With r²SCAN+SOC, we obtain for hole carriers in IrSnS (space group P21/c, no. 14) (remark: The undoped crystal's own electrons and holes change the coefficient by 10 μV/K or more up to 10¹⁹ per cm³ at 600 K and up to 10¹⁹ at 900 K, and the second set's often at heavier doping and lower temperature too. Those values hang on the gap, and on giving electrons and holes the same relaxation time. r2SCAN usually makes a gap too narrow. HSE06 gives these bands a gap of 0.70 eV) a thermoelectric power (TEP) at 900 K with doping of 1e+18 per cubic centimetre of 67 μV/K, a thermoelectric power (TEP) at 900 K with doping of 1e+19 per cubic centimetre of 137 μV/K, a thermoelectric power (TEP) at 900 K with doping of 1e+20 per cubic centimetre of 182 μV/K and a thermoelectric power (TEP) at 900 K with doping of 1e+21 per cubic centimetre of 79 μV/K.